With HISS, we obtain for the (10-10) surface of Li2ZrF6 [P-31m] (12.9 Å film) a valence band maximum below the vacuum level of 11.4 eV.

With GGA-PBEsol, we obtain for the neutral V_{In} defect in hexagonal Hf6PdIn2 [P-62m] (27-atom simulation cell, with respect to the elemental phases) a ΔEf of 2.6 eV.

Calculations on a (11-20)-oriented hexagonal Y4InSnC2 surface [P-6m2] (5.4 Å slab) with r²SCAN yield a mean nearest-neighbour (NN) spacing of 2.506 Å, a distance between the top and bottom atomic planes of the slab of 3.457 Å and a shortest interatomic contact of 2.289 Å.

With GGA-PBEsol, we obtain for the N_{O} defect (site 2 of 6) in monoclinic TaNbO5 [C2] (dopant: N, 10%) a net μ_spin per cell of 1 μB and a largest on-site spin moment of 0.444 μB.

Calculations on orthorhombic SrCaScAg4Ge3 [I212121] with GGA-PBEsol yield a volume per atom of 21 Å³/atom.

Calculations on the Cs_{Ba} defect in rhombohedral BaCa3Ir [R-3m] (substitution level 1/7) with r2SCAN+SOC (remark: doubtful: it includes the strain energy of another functional's geometry) yield a substitution energy of 0.6 eV.

Calculations on the Nb_{Ta} defect (site 1 of 3) in hexagonal Ta2S3 [P6322] (substitution level 1/24) with TM yield a density of electronic states g(E) within roughly 0.4 eV on either side of the Fermi level of 0.453 states/eV per atom.

With r²SCAN, we obtain for Rh4InSe8 [F-43m] a lattice parameter along the a axis of 10.60 Å.

With r²SCAN, we obtain for S substituting for Te (site 1 of 2) in mitrofanovite Pt3Te4 [R-3m] (1 in 16) a lattice parameter along the a axis of 3.981 Å, a lattice parameter c of 37.01 Å, a mean dopant-site bond length (CN = 3) of 2.496 Å and a relative variation of the volume per atom of -1.204 %.

Calculations on the N_{S} defect (site 5 of 7) in rhombohedral Cd2Zn5S7 [R3m] (substitution level 1/21) with GGA-PBEsol (remark: doubtful: the moment doesn't fit the electron count, so bands are partly filled on this k-mesh) yield a net μ_spin per cell of 0.582 μB and a largest on-site spin moment of 0.087 μB.

With r²SCAN, we obtain for the Ir_{Ge} defect in A15 Nb3Ge (dopant: Ir, 6.25%) a lattice parameter along the a axis of 5.145 Å, a mean dopant-site bond length (CN = 12) of 2.873 Å and a relative variation of the volume per atom of -0.157 %.

Calculations on a nanosheet of monoclinic ordered In0.75Ga0.25Te0.5Se0.5 [Pm] (number of layers: 2) with HSE06+D3 yield a theoretical energy band gap of 1.5 eV.

With r²SCAN, we obtain for the (010) surface of Zr2TiGeO8 [Cmmm] (10.0 Å film) a CBM depth below vacuum of 5.8 eV.

Calculations on a (100)-oriented tetragonal SrNiSiN surface [P4/nmm] (5.6 Å slab) with r²SCAN yield a γ_surf of 1.4 J m⁻².

Calculations on the neutral V_{In} defect in tetragonal Mg9In2Sn [P4/mmm] (24-atom simulation cell, with respect to the elemental phases) with r²SCAN yield a ΔEf of 1.6 eV.

With MACE-MPA-0 (machine-learned potential), we obtain for the (001) surface of Cr2Co [I4/mmm] (11.1 Å film) a γ_surf of 2.7 J m⁻².